compound & space group & case & theory & result \\
\hline
tetragonal Ti-Cu-Al compound TiCuAl2 & #99 & - & DFT-PBEsol & θ_D^el 435.1 K \\
monoclinic Mg-Pt-Au-Ga compound Mg4Pt3AuGa2 & #5 & +1% biaxial strain parallel to (001) & DFT-PBEsol & cell volume per atom 17.8 Å³ per atom \\
RbBiSe2 & R-3m & - & DFT-PBEsol & electron effective mass m* 0.17 mₑ \\
Sc3AsS2Se4 & Cm & +2.25% uniaxial strain along [010], other dimensions held & r2SCAN+D3(BJ) & calculated E_g 1.12 eV \\